Sn2CdPb5Se8 [Cm] by N12 → ΔE_f -0.43 eV per atom
NiRu3W2 [Cm], -1.2% isotropic strain within the (100) plane by optPBE-vdW → mean density of states in a window of roughly ±0.2 eV centred on E_F 1.087 states/eV per atom, strain energy per atom 4.702 meV/atom, mean biaxial stress (tension positive) -4.280 GPa
C25H23NS [C2] by r²SCAN+D3(BJ) (remark: doubtful) → conduction-band effective mass 2.78 m_0
Ti2Co3Ni2Al3 [P4mm], at 2 GPa by DFT-PBEsol → mean density of states in a window of roughly ±0.2 eV centred on E_F 0.750 states/eV per atom, spin polarisation near the Fermi level 3.80 %, maximum spin magnetic moment on a single atom 0.386 Bohr magnetons